First-principles data

Formula	Case	Theory	Remark	Result
Si–Si bond scission by aqueous HF2⁻ in Si(GeH3)2(OH)-SiH3 (SiGe cluster model)	1 M etchant, 3 more waters treated explicitly, associative channel	ωB97M-V/SMD//B3LYP-D4	this method missed its lab check	gas-phase electronic part of the Gibbs energy barrier at 25 °C -86.6 kJ/mol; continuum solvation part of the Gibbs energy barrier at 25 °C 95.2 kJ/mol; zero-point part of the Gibbs energy barrier at 25 °C 8.3 kJ/mol; thermal enthalpy part of the Gibbs energy barrier at 25 °C -1.9 kJ/mol; entropic (-TΔS) part of the Gibbs energy barrier at 25 °C 59.6 kJ/mol
gaseous TiCp(OMe)3⁻	doublet, anion of: (cyclopentadienyl)trimethoxotitanium	ωB97X-D3(BJ)	-	smallest O-Ti-O angle 98 degrees; largest O-Ti-O angle 111 degrees
baddeleyite-type hafnium oxide	Hf_{i}, charge +1, spin 1/2, about C1 symmetry, nucleus: O with 4 Hf at 2.11 to 2.25 Å, 2.24 Å from the atom with the most spin	r2SCAN on HSE06 geometries	-	quadrupole coupling eQVzz/h of ¹⁷O 2.00 MHz; net spin on the atom (in its Voronoi cell) 0.036 electrons
gas-phase reaction e + GeHCl → GeCl + H⁺ + 2e	-	r2SCAN-D4//ωB97X-D3(BJ)	not checked against measurements	thermochemical threshold energy at 0 K 16.32 eV
stack of α-In2Se3-type Ga2Se3 (fourfold side up), α-In2Se3-type Ga2Se3 (fourfold side up) and α-In2Se3-type Ga2Se3 (fourfold side down) (bottom to top) in AcBbA BaCcB CaAbC stacking	stacking sequence read from the bottom up, capital letters denote anions	r2SCAN+rVV10	not checked against measurements; rough, as the gap is nearly or fully closed	calculated band gap 0.11 eV
InGaZnO4 in a low-density amorphous state at 4.75 g/cm³	Zn atom (with a share of the trapped electrons; neighbours O at 1.92 and 1.93 Å; nearest metal In at 2.51 Å; 4.99 Å from the defect) at interstitial H (charge -1; as a hydroxyl; nearest metals Ga at 2.4 Å, In at 2.5 Å, Zn at 2.7 Å, In at 2.9 Å and In at 3.0 Å)	r2SCAN ΔSCF	not checked against measurements; a learned potential made the glass; metals trap two of the electrons, and in HSE06 such forms are almost never as stable as charge +1; without the cell's charged background, about 0.2 eV higher per unit of positive charge	core-level Zn 2p binding-energy shift (relative to its element's mean in the defect-free film) 0.23 eV
α-cristobalite SiO2(101) surface with 4.9 single silanol groups per nm²	band of the O-H stretch of OH bonded to Si (2 modes per cell) at the reacting site before the step O-H* + Si(nPr)Cl3 → O-SiCl3* + C3H8, A_cell = 1.6 nm²	r2SCAN+rVV10	such values missed their lab check in r2SCAN+rVV10	harmonic wavenumber (intensity-weighted mean) 3773 cm-1; anharmonic wavenumber (Morse estimate) 3582 cm-1; harmonic wavenumber with D in place of H 2747 cm-1
Si(100)-(2×1) with one OH and one H on each dimer (OH all on the same side of the row) and adsorbed PH3	associative (non-dissociative) adsorption at 0.85 nm⁻²	HSE06-D3//r2SCAN+rVV10	not checked against measurements	adsorption energy (negative if bound) -0.39 eV